Formula	Symmetry	Method	Result
Ni2PtGe	Cmcm	DFT (r2SCAN)	Vzz at the Pt nucleus -2.26 ×10²¹ V/m²; asymmetry parameter of the electric field gradient at Pt 0.42
Pd2PtAu2	C2/m	DFT (r2SCAN)	Vzz at the Au nucleus -5.23 ×10²¹ V/m²; asymmetry parameter of the electric field gradient at Au 0.26; absolute value of the nuclear quadrupole coupling constant of gold 69.2 MHz; highest pure quadrupole resonance frequency of gold 35.0 MHz